DFT results

According to HSE06 hybrid DFT, a neutral iron vacancy (VFe) (next to 7 Co and 1 Fe) in Fe3Co4 [R-3m, rhombohedral] (28-atom supercell) has a density of electronic states g(E) within roughly 0.4 eV on either side of the Fermi level of 0.247 states/eV per atom, a spin polarization ratio near the Fermi energy of -22.06 %, a total magnetization of the cell of 63.54 μB and a largest single-site spin moment (m_max) of 3.263 μB.

According to r2SCAN meta-GGA, La6Ag5Al [Cmmm, orthorhombic] has a density of electronic states g(E) within roughly 0.4 eV on either side of the Fermi level of 0.939 states/eV per atom.

At the DFT (PBEsol) level, Cu2HgGeSe2Te2 [C2, monoclinic] shows a density of electronic states g(E) within roughly 0.4 eV on either side of the Fermi level of 0.147 states/eV per atom.

According to r2SCAN meta-GGA, a bismuth dopant on a platinum site (BiPt) in FeSi-type PtAl (1 out of 16) has a density of electronic states g(E) within roughly 0.4 eV on either side of the Fermi level of 0.229 states/eV per atom.